Simulation summary

Within DFT-PBEsol, BaSrAlGe (Amm2) (remark: doubtful) is found to have a dimensionless electron–phonon coupling λ_el-ph of 0.335 and a conduction-electron mean free path at 300 K of 3.780 nm. Li4CaAs2 (R-3m) was studied in PET-OMat-S+D3(BJ) (machine-learned potential), where its elastic constant C44 equals 35.97 GPa, its Poisson's ratio (Voigt–Reuss–Hill average) equals 0.143, its longitudinal wave velocity of the polycrystalline aggregate equals 5.732 km/s, its transverse wave speed c_T in a polycrystalline solid equals 3.700 km/s and its Debye temperature derived from elastic moduli equals 471.9 K. Within SG4, CaSnF6 (Fm-3m) (pressure: 4 GPa) (remark: without LO-TO splitting) is found to have a maximum zone-center phonon frequency (no LO-TO splitting) of 652 1/cm. Within DFT-HSE06, La3SbTe2 (Immm) (remark: without LO-TO splitting) is found to have a maximum zone-center phonon frequency (no LO-TO splitting) of 154 1/cm. V4Au3 (P6/mmm) was studied in DFT-r2SCAN, where its density equals 11.99 g/cm³, its a-axis lattice constant equals 5.191 Å and its length of lattice vector c equals 4.717 Å. Within AM05, Ba3SrIn4N4 (I4mm) (remark: doubtful: it includes the strain energy of another functional's geometry) is found to have a mixing energy relative to SrInN and BaInN in the P4/nmm structure of 11.65 meV/atom. Within DFT-PBEsol, HfTiZnIn (P4mm) (+2.4% (001) biaxial strain, out-of-plane dimension fixed) is found to have a DOS near E_F (about ±0.2 eV) of 1.044 states/eV per atom, a Fermi-surface average of v_F of 2.374 10⁵ m/s, an E_strain of 15.39 meV/atom and an average in-plane normal stress (+ tensile, − compressive) of 5.263 GPa. Within DFT-PBEsol, Pd4InGaAl4 (C2/m) (-1% [001] uniaxial strain) is found to have a volume per atom of 16 Å³/atom. Within DFT-r2SCAN, Ca2Zn (I4/mcm) is found to have a density of 2.598 g/cm³, an average nearest-neighbour interatomic distance of 3.219 Å and an average distance from Zn to its 10 nearest neighbors of 3.242 Å. CdHfN2 (R-3m) was studied in DFT-HSE06, where its computed E_g equals 2.8 eV. Within TASK, MgGa2As2O7 (R32) is found to have a directionally averaged hole effective mass (harmonic mean) of 2.606 mₑ. W (Pm-3n) (+1.2% biaxial strain in the (110) plane) was studied in MACE-MPA-0 (machine-learned potential) (remark: without LO-TO splitting), where its maximum zone-center phonon frequency (no LO-TO splitting) equals 181 1/cm.